Simulation summary

| Compound | Space group | Theory | Volume [Å³/atom] |
|---|---|---|---|
| TiBiFe2O6 (titanium bismuth iron oxide) | R3 | DFT (PBEsol) | 11.3 |